InGaZnO₄ in the amorphous state, O atom (bonded to 1 In, 1 Ga and 2 Zn; 2.72 Å from the defect) at an O vacancy (charge 0; the missing O was bonded to 1 In and 3 Zn; nearest metals In at 1.6 Å, Zn at 1.8 Å, Zn at 2.2 Å, Zn at 2.6 Å and In at 3.2 Å) / LAK on r2SCAN geometries (remark: such values missed their lab check; a learned potential made the glass) / ¹⁷O quadrupolar coupling constant C_Q: 1.68 MHz